delta-molybdenum mononitride (space group P63mc), Ge incorporated on the Mo sublattice (site 1 of 2), substitution level 1/16
functional: PBEsol
remark: doubtful: a reported test of magnetic order or of stability may not show what is said of it
substitution energy: 4.14 eV